Computed values

With r2SCAN+D3(BJ)+SOC, we obtain for a HfIr$_{2}$In(100) slab (space group I4/mmm) (film thickness 8.6 Å) (remark: doubtful: it includes the strain energy of another functional's geometry) a surface energy of 2.55 J/m².
With DFT (r2SCAN), we obtain for a FeCoNi$_{3}$(001) slab (space group Cmcm) (film thickness 13.9 Å) a surface energy of 2.56 J/m².
With DFT (r2SCAN), we obtain for a BaGaSbF(100) slab (space group P4/nmm) (film thickness 9.6 Å) a surface energy of 0.35 J/m².
With r2SCAN+rVV10, we obtain for the (110) surface of ZnInSn (space group F-43m) (13.9 Å film) a surface energy of 0.62 J/m².